Simulation summary

We ran r2SCAN on CaH4SeO6 (C2/c) and found that its a-axis length is 6.537 Å, its lattice parameter b is 15.42 Å, its cell length c is 5.808 Å and its β (conventional cell) is 116.5 degrees.